Simulation summary

compound, space group, theory, shear elastic modulus [GPa], elastic modulus (E) [GPa]
thallous tungstate (Tl2WO4), "C2221, orthorhombic", r2SCAN+rVV10, 11, 28